First-principles data

crystal & case & method & remark & result \\
\hline
α-cristobalite SiO2(101) with 4.9 Q3 silanols (single Si-OH) per nm² & reaction O-VCl3* + NH3 → O-VCl2(NH2)* + HCl (co-reactant's ligand exchange; following O-H* + VCl4 → O-VCl3* + HCl; the grafted V is bonded to one O and one OH of the surface), A = 1.63 nm² per surface cell & transition-state theory on r2SCAN+rVV10 & this method missed its lab check on barriers; a lower path may exist; the products lie above the transition state & log10(rate/s⁻¹) per free site from the gas at 1 Torr, 400 °C -0.3; log10 of the rate coefficient in s⁻¹ for crossing the barrier out of the adsorbed state at 100 °C -8.0; log10 of the rate coefficient in s⁻¹ for crossing the barrier out of the adsorbed state at 200 °C -3.7; log10 of the rate coefficient in s⁻¹ for crossing the barrier out of the adsorbed state at 300 °C -1.0; log10 of the rate coefficient in s⁻¹ for crossing the barrier out of the adsorbed state at 400 °C 1.0 \\
Ge(111) with a monolayer of H (one on each outermost Ge atom) & etch step (*Ge)SiH2F + HCl(g) → *GeH + SiH2ClF(g) (HCl breaking the last Si-Ge back bond), simulation cell of 1.25 nm² & transition-state theory on HSE06-D3(BJ)//r2SCAN+rVV10 & r2SCAN+rVV10 missed its lab check on barriers & log10(r/s⁻¹) for barrier crossing per vacant site from the gas at 1 Torr and 25 °C -14.4; log10(r/s⁻¹) for barrier crossing per vacant site from the gas at 1 Torr and 250 °C -7.3; log10(r/s⁻¹) for barrier crossing per vacant site from the gas at 1 Torr and 600 °C -3.3; common logarithm of the rate coefficient in s⁻¹ for crossing the barrier from the adsorbed state at 25 °C -9.0; common logarithm of the rate coefficient in s⁻¹ for crossing the barrier from the adsorbed state at 250 °C -0.3 \\
(0001) surface of β-Si3N4 terminated by NH2 (6.0 nm⁻²) and NH (6.0 nm⁻²) & etch step (*N)2(*NH)ZrF + HF(g) → (*N)2ZrF2···*NH2 (HF adding across the Zr-N back bond (to *NH); Zr in place of the reacting Si atom; the site also has a dative bond to *NH), simulation cell of 1.50 nm² & transition-state theory on r2SCAN+rVV10 & this method missed its lab check on barriers & log10(r/s⁻¹) for barrier crossing per vacant site from the gas at 1 Torr and 250 °C 4.3; log10(r/s⁻¹) for barrier crossing per vacant site from the gas at 1 Torr and 600 °C 3.9; common logarithm of the rate coefficient in s⁻¹ for crossing the barrier from the adsorbed state at 25 °C 2.0; common logarithm of the rate coefficient in s⁻¹ for crossing the barrier from the adsorbed state at 250 °C 6.8; common logarithm of the rate coefficient in s⁻¹ for crossing the barrier from the adsorbed state at 600 °C 9.5 \\
otherwise clean InP(111)A-(2×2) & reaction AsH3(g) + CH3* → AsH2* + CH4(g) (exchange with a surface group; the molecule's H atom bonds to the surface group's C atom, and the rest of the molecule stays on the surface) at a surface In atom, next to an H-covered P atom, in-plane cell area 1.80 nm² & transition-state theory on HSE06-D3(BJ)//r2SCAN+rVV10 & not checked against measurements & log10(rate/s⁻¹) per free site from the gas at 1 Torr, 400 °C -0.3; log10(rate/s⁻¹) per free site from the gas at 1 Torr, 550 °C 0.2; log10(rate/s⁻¹) per free site from the gas at 1 Torr, 700 °C 0.5; log10 of the rate coefficient in s⁻¹ for crossing the barrier out of the adsorbed state at 400 °C 5.5; log10 of the rate coefficient in s⁻¹ for crossing the barrier out of the adsorbed state at 550 °C 6.6; log10 of the rate coefficient in s⁻¹ for crossing the barrier out of the adsorbed state at 700 °C 7.3 \\